Calculated properties

NaLi2Au3C6 (R32) by r²SCAN -> hole conductivity effective mass (directional harmonic mean) 0.925 m0, Γ-point frequency of the computational cell's topmost phonon branch 2030 cm^-1, energy relative to the composition-weighted average of LiAuC2 and NaAuC2 in their P-6m2 forms 1.734 meV/atom
AuInS2 (R-3m) by GGA-PBEsol (remark: doubtful) -> hole conductivity effective mass (directional harmonic mean) 0.594 m0
ordered MoS1.75Se0.25 (Cm, #8) by r2SCAN+D3(BJ) -> hole conductivity effective mass (directional harmonic mean) 0.759 m0
SSe3Tl3V (R3m, #160) by r2SCAN+SOC (remark: doubtful) -> hole conductivity effective mass (directional harmonic mean) 0.826 m0
B2Li2O6Zr (R-3m, #166) by r²SCAN -> hole conductivity effective mass (directional harmonic mean) 1.668 m0
BiF5K2O (I4mm, #107) by GGA-PBEsol (remark: doubtful: two programs disagree under PBEsol) -> hole conductivity effective mass (directional harmonic mean) 5.635 m0
Lu5O12WY (P1, #1) by GGA-PBEsol (remark: doubtful) -> hole conductivity effective mass (directional harmonic mean) 2.056 m0
Sc2O2S (scandium oxysulfide) (Immm, #71) by r²SCAN -> hole conductivity effective mass (directional harmonic mean) 1.585 m0, Γ-point frequency of the computational cell's topmost phonon branch 599.2 cm^-1
AsCaLaS (R3m, #160) by TASK -> hole conductivity effective mass (directional harmonic mean) 0.707 m0
Cd3SeSnTe3 (R3m, #160) by GGA-PBEsol -> hole conductivity effective mass (directional harmonic mean) 0.436 m0
FSiSr (R-3m, #166) by mBJ -> hole conductivity effective mass (directional harmonic mean) 2.143 m0
KLiNaSe4V (I-4, #82) by HSE -> hole conductivity effective mass (directional harmonic mean) 0.943 m0
Ba6S2Se3Te (C2/m, #12) by AM05 (remark: doubtful) -> hole conductivity effective mass (directional harmonic mean) 0.522 m0
Mg3ZnSe2Te2 (Amm2) by GGA-PBEsol (remark: doubtful) -> hole conductivity effective mass (directional harmonic mean) 0.356 m0
AlGaIn2Te4 (Cm, #8) by r²SCAN -> hole conductivity effective mass (directional harmonic mean) 0.485 m0
Ca3S4Sb2Te2 (R-3m, #166) by SCAN+rVV10 -> hole conductivity effective mass (directional harmonic mean) 0.813 m0